Computed values

## MgAl2O4 spinel [Fd-3m], interstitial Cr, in the growth that favours it most, with chemical potentials relative to the elements of 0 eV for Cr
r2SCAN with HSE06 band edges results
remark: a lower state may be missing; the defect may not keep this charge in a larger cell; not checked against measurements
formation energy with Fermi level at valence band top (charge -2): 23.52 eV
formation energy with Fermi level at valence band top (charge -3): 30.83 eV

## monoclinic ordered In₀.₁₂₅Al₀.₈₇₅N [Cm], Si_N center, ordered alloy, 2a site coordinated by 4 Al at an average distance of 1.94 Å, Δμ_Si = -2.71 eV and Δμ_N = -0.2 eV relative to the elemental phases
r2SCAN with HSE06 band edges results
remark: an unsure finite-size correction; not checked against measurements
formation energy with Fermi level at valence band top (charge +5): 2.50 eV
formation energy with Fermi level at valence band top (charge +3): 5.27 eV

## rhombohedral Sb₂Te₃, Oᵢ center, dopant-favourable growth limit, μ_O − μ_O(elemental) = -2.2 eV
r2SCAN+rVV10 with HSE06 band edges results
remark: an unsure finite-size correction; a lower state may be missing; not checked against measurements
formation energy with Fermi level at valence band top (charge 0): 1.50 eV
formation energy with Fermi level at valence band top (charge -2): 1.58 eV
formation energy with Fermi level in mid gap: 1.15 eV

## B-Nb2O5 [C2/c], Gd on Nb's site, in the growth that favours it most, with chemical potentials relative to the elements of -8.83 eV for Gd and -7.36 eV for Nb
r2SCAN with HSE06 band edges results
remark: the guest's 4f shell is frozen; not checked against measurements
formation energy with Fermi level at valence band top (charge 0): 4.70 eV
formation energy with Fermi level at valence band top (charge -2): 6.96 eV
formation energy with Fermi level in mid gap: 2.90 eV

## α-quartz SiO₂, Nb_Si center, under the most favourable growth conditions for the dopant, Δμ_Nb = -0.73 eV and Δμ_Si = -1.41 eV relative to the elemental phases
r2SCAN with HSE06 band edges results
remark: not converged with the cell's size; not checked against measurements
formation energy with Fermi level at valence band top (charge +1): -2.84 eV
formation energy with Fermi level at valence band top (charge 0): 2.01 eV
formation energy with Fermi level at valence band top (charge -1): 8.80 eV
formation energy with Fermi level at valence band top (charge -2): 15.68 eV
formation energy with Fermi level in mid gap: 1.05 eV

## B3 AlP, Ruᵢ center, dopant-favourable growth limit, μ_Ru − μ_Ru(elemental) = -0.7 eV
r2SCAN with HSE06 band edges results
remark: a lower state may be missing; not checked against measurements
formation energy with Fermi level at valence band top (charge +2): 0.64 eV
formation energy with Fermi level at valence band top (charge +1): 1.57 eV
formation energy with Fermi level at valence band top (charge 0): 3.02 eV
formation energy with Fermi level at valence band top (charge -1): 5.15 eV
formation energy with Fermi level at valence band top (charge -2): 7.23 eV
formation energy with Fermi level in mid gap: 2.72 eV

## ZnInGaO4 [R3m], Bi on Zn's site, in the growth that favours it most, with chemical potentials relative to the elements of 0 eV for Bi and -1.15 eV for Zn
r2SCAN with HSE06 band edges + a hydrogenic model with r2SCAN's band mass results
remark: not checked against measurements
formation energy with Fermi level at valence band top (charge 0): 1.56 eV

## anatase (TiO₂), H_O center, under the most favourable growth conditions for the dopant, Δμ_H = -0.71 eV and Δμ_O = -3.99 eV relative to the elemental phases
r2SCAN with HSE06 band edges + a hydrogenic model with r2SCAN's band mass results
remark: not checked against measurements
formation energy with Fermi level at valence band top (charge 0): 1.17 eV

## wurtzite CdSe, Ge_Cd center, under the most favourable growth conditions for the dopant, Δμ_Ge = 0 eV and Δμ_Cd = -0.97 eV relative to the elemental phases
r2SCAN+rVV10 with HSE06 band edges results
remark: not checked against measurements
formation energy with Fermi level at valence band top (charge +2): -1.00 eV
formation energy with Fermi level in mid gap: 0.59 eV

## β-Si₃N₄ [P6₃/m], Taᵢ center, chemical potentials referenced to the elemental phases
DFT-HSE06 results
remark: a lower state may be missing; a hybrid suits this metal reservoir poorly; not checked against measurements
formation energy with Fermi level at valence band top (charge -1): 12.09 eV

## trigonal YOF, B_O center, under the most favourable growth conditions for the dopant, Δμ_B = -0.95 eV and Δμ_O = -6.61 eV relative to the elemental phases
r2SCAN with HSE06 band edges results
remark: an unsure finite-size correction; not checked against measurements
formation energy with Fermi level at valence band top (charge +4): -9.98 eV
formation energy with Fermi level at valence band top (charge -3): 20.22 eV

## zinc-blende GaAs [F4̄3m], Ru_Ga center, chemical potentials referenced to the elemental phases
DFT-HSE06 results
remark: not converged with the cell's size; a hybrid suits this metal reservoir poorly; not checked against measurements
formation energy with Fermi level at valence band top (charge -1): 3.35 eV

## m-ZrO₂, Ag_Zr center, under the most favourable growth conditions for the dopant, Δμ_Ag = 0 eV and Δμ_Zr = -9.04 eV relative to the elemental phases
r2SCAN with HSE06 band edges results
remark: not checked against measurements
formation energy with Fermi level at valence band top (charge +1): 3.20 eV
formation energy with Fermi level at valence band top (charge 0): 4.18 eV
formation energy with Fermi level at valence band top (charge -1): 5.28 eV
formation energy with Fermi level at valence band top (charge -2): 7.54 eV
formation energy with Fermi level at valence band top (charge -3): 10.49 eV
formation energy with Fermi level in mid gap: 2.34 eV

## rutile SnO₂ [P4₂/mnm], Siᵢ center, dopant-favourable growth limit, μ_Si − μ_Si(elemental) = -3.45 eV
r2SCAN with HSE06 band edges results
remark: a lower state may be missing; not checked against measurements
formation energy with Fermi level at valence band top (charge +2): -0.83 eV
formation energy with Fermi level at valence band top (charge +1): 1.92 eV

## monoclinic As₂Te₃, Hf_As center, Wyckoff 4i, first shell of 6 Te, mean neighbour distance 2.87 Å, at the chemical-potential limit most favourable to the defect (Hf: -2.98 eV, As: 0 eV, zero = pure element)
r2SCAN+rVV10 with HSE06 band edges + a hydrogenic model with r2SCAN's band mass results
remark: not checked against measurements
formation energy with Fermi level at valence band top (charge 0): 0.88 eV

## cubic ordered In₀.₇₅Al₀.₂₅As [P4̄3m], Cr_In center, ordered phase of the alloy, optimal growth conditions for incorporation, chemical potentials of -0.08 eV (Cr) and 0 eV (In) relative to their elemental references
r2SCAN+rVV10 with HSE06 band edges results
remark: the defect may not keep this charge in a larger cell; not checked against measurements
formation energy with Fermi level at valence band top (charge +2): 1.75 eV

## cubic BN [F4̄3m], W_B center, under the most favourable growth conditions for the dopant, Δμ_W = 0 eV and Δμ_B = -1.6 eV relative to the elemental phases
r2SCAN with HSE06 band edges results
remark: not converged with the cell's size; the defect may not keep this charge in a larger cell; not checked against measurements
formation energy with Fermi level at valence band top (charge -2): 23.83 eV

## rutile MgF2 [P42/mnm], As on F's site, in the growth that favours it most, with chemical potentials relative to the elements of -0.06 eV for As and -5.12 eV for F
r2SCAN with HSE06 band edges results
remark: an unsure finite-size correction; not checked against measurements
formation energy with Fermi level at valence band top (charge +3): -7.71 eV
formation energy with Fermi level at valence band top (charge +2): -4.38 eV

## monoclinic YAl₃N₄ [Cm], F_N center, ordered alloy structure, 2a position with 4 bonds to Al averaging 2.02 Å in the host, growth conditions minimizing the defect formation energy, μ − μ(element) = -5.65 eV for F and -2.89 eV for N
r2SCAN with HSE06 band edges results
remark: the host itself is unstable; the chemical potentials are unsure; not checked against measurements
formation energy with Fermi level at valence band top (charge +2): -3.85 eV
formation energy with Fermi level in mid gap: -0.14 eV

## diamond cubic Si, Ti_Si center, under the most favourable growth conditions for the dopant, Δμ_Ti = -1.66 eV and Δμ_Si = 0 eV relative to the elemental phases
r2SCAN with HSE06 band edges results
remark: not checked against measurements
formation energy with Fermi level at valence band top (charge +2): 4.44 eV
formation energy with Fermi level at valence band top (charge 0): 3.76 eV
formation energy with Fermi level at valence band top (charge -1): 5.39 eV
formation energy with Fermi level at valence band top (charge -2): 6.89 eV
formation energy with Fermi level in mid gap: 3.76 eV

## zinc-blende BP [F4̄3m], Wᵢ center, dopant-favourable growth limit, μ_W − μ_W(elemental) = -0.32 eV
r2SCAN with HSE06 band edges results
remark: a lower state may be missing; not checked against measurements
formation energy with Fermi level at valence band top (charge +2): 6.21 eV
formation energy with Fermi level at valence band top (charge +1): 6.56 eV
formation energy with Fermi level at valence band top (charge 0): 7.36 eV
formation energy with Fermi level at valence band top (charge -1): 9.41 eV
formation energy with Fermi level in mid gap: 7.36 eV

## hexagonal GaN, Agᵢ center, dopant-favourable growth limit, μ_Ag − μ_Ag(elemental) = 0 eV
r2SCAN with HSE06 band edges + a hydrogenic model with r2SCAN's band mass results
remark: a lower state may be missing; not checked against measurements
formation energy with Fermi level at valence band top (charge 0): 8.23 eV

## zinc-blende SiC, Sb_Si center, under the most favourable growth conditions for the dopant, Δμ_Sb = 0 eV and Δμ_Si = -0.59 eV relative to the elemental phases
r2SCAN with HSE06 band edges results
remark: not checked against measurements
formation energy with Fermi level at valence band top (charge +1): 1.42 eV
formation energy with Fermi level in mid gap: 2.53 eV

## tetragonal HfO₂ [P4₂/nmc], Si_Hf center, under the most favourable growth conditions for the dopant, Δμ_Si = 0 eV and Δμ_Hf = -1.82 eV relative to the elemental phases
r2SCAN with HSE06 band edges results
remark: not checked against measurements
formation energy with Fermi level at valence band top (charge +3): -2.21 eV
formation energy with Fermi level at valence band top (charge +2): -0.79 eV
formation energy with Fermi level at valence band top (charge 0): 1.60 eV
formation energy with Fermi level in mid gap: 1.60 eV

## ferroelectric LiNbO₃ [R3c], Na_Nb center, under the most favourable growth conditions for the dopant, Δμ_Na = -2.69 eV and Δμ_Nb = -7.72 eV relative to the elemental phases
r2SCAN with HSE06 band edges results
remark: not converged with the cell's size; a lower state may be missing; not checked against measurements
formation energy with Fermi level at valence band top (charge +4): 1.17 eV

## rock-salt MgO, Auᵢ center, dopant-favourable growth limit, μ_Au − μ_Au(elemental) = 0 eV
r2SCAN with HSE06 band edges results
remark: a lower state may be missing; not checked against measurements
formation energy with Fermi level at valence band top (charge +1): 7.38 eV
formation energy with Fermi level at valence band top (charge 0): 12.57 eV
formation energy with Fermi level at valence band top (charge -1): 17.80 eV
formation energy with Fermi level in mid gap: 10.65 eV

## orthorhombic GeAsSe [Pnna], Cᵢ center, dopant-favourable growth limit, μ_C − μ_C(elemental) = 0 eV
r2SCAN+rVV10 with HSE06 band edges results
remark: a lower state may be missing; an unsure finite-size correction; not checked against measurements
formation energy with Fermi level at valence band top (charge +4): 3.25 eV

## cubic Dy₂O₃ [Ia3̄], Fᵢ center, dopant-favourable growth limit, μ_F − μ_F(elemental) = -3.54 eV
r2SCAN with HSE06 band edges + a polaron self-interaction correction results
remark: a lower state may be missing; the guest's 4f shell is frozen; not checked against measurements
formation energy with Fermi level at valence band top (charge 0): 1.77 eV

## cubic SrTiO3 [Pm-3m], Si on Ti's site, in the growth that favours it most, with chemical potentials relative to the elements of -0.34 eV for Si and -1.28 eV for Ti
r2SCAN with HSE06 band edges results
remark: not checked against measurements
formation energy with Fermi level at valence band top (charge +2): 0.14 eV
formation energy with Fermi level at valence band top (charge 0): 1.15 eV
formation energy with Fermi level in mid gap: 1.15 eV

## hexagonal InN, La_In center, at chemical potentials of -2.83 eV (La) and 0 eV (In) with respect to the elemental reference phases
r2SCAN with HSE06 band edges results
remark: an unsure finite-size correction; not checked against measurements
formation energy with Fermi level at valence band top (charge 0): 0.55 eV
formation energy with Fermi level in mid gap: 0.55 eV

## C [Fd-3m], interstitial Ru, in the growth that favours it most, with chemical potentials relative to the elements of 0 eV for Ru
r2SCAN with HSE06 band edges results
remark: a lower state may be missing; an unsure finite-size correction; not checked against measurements
formation energy with Fermi level at valence band top (charge +2): 16.17 eV

## monoclinic As₂Se₃ [C2/m], Sn_As center, Wyckoff 4i, first shell of 6 Se, mean neighbour distance 2.68 Å, at the chemical-potential limit most favourable to the defect (Sn: -0.92 eV, As: 0 eV, zero = pure element)
r2SCAN+rVV10 with HSE06 band edges results
remark: not checked against measurements
formation energy with Fermi level at valence band top (charge +1): -0.26 eV
formation energy with Fermi level at valence band top (charge 0): 0.70 eV
formation energy with Fermi level in mid gap: 0.27 eV